Simulation summary

With PBE0-D3(BJ), we obtain for the gas-phase reaction NbF2 → NbF + F a Nb-F distance to the leaving ligand in the reactant of 1.872 Å, a total Wiberg-Mayer bond order to the leaving ligand of 0.84, a relaxed force constant of the bond that breaks of 402 N/m, a Bader charge on the leaving ligand in the reactant of -0.71 e and an electronic dissociation energy to unrelaxed fragments of 630 kJ/mol.